DFT results

Task: estimate the DFT (r2SCAN) result for an ultrathin sheet of ordered W0.5Mo0.5S2 (in-plane strain: +1.5%, biaxial).
Answer: electron affinity 4.48 eV

Task: estimate the MACE-MPA-0+D3(BJ) (machine-learned potential) result for ordered In0.4Ga0.4Al0.2Sb [R3m, No. 160].
Answer: bulk elastic modulus 50 GPa

Task: estimate the DFT (PBE) result for epsilon-Ag3Sn [Pmmn] (+2.4% biaxial strain in the (010) plane, other dimensions held).
Answer: DOS near EF (about ±0.2 eV) 0.290 states/eV per atom, elastic strain energy 11.11 meV per atom and mean in-plane stress σ∥ (positive = tensile) 3.562 GPa

Q: What does DFT-LDA give for CuAgInSn [P3m1, No. 156]?
A: The DOS near EF (about ±0.2 eV) is 0.370 states/eV per atom and the average Fermi velocity is 9.875 10⁵ m/s.